With MS-B86bl, we obtain for ordered BaLaSi₀.₅Ge₁.₅ (space group Cm, monoclinic) (remark: doubtful: it includes the strain energy of another functional's geometry) an excess enthalpy over a mechanical mixture of Cmcm BaLaSi₂ and Cmcm BaLaGe₂ of 5.881 meV/atom.